Computed values

With r2SCAN, we obtain for the m-Ni4B3(11-2) surface (no spin) a work function Φ of 5.0 eV.
With r2SCAN, we obtain for the ScNi(210) surface (space group Pnma) (no spin) a work function Φ of 3.6 eV.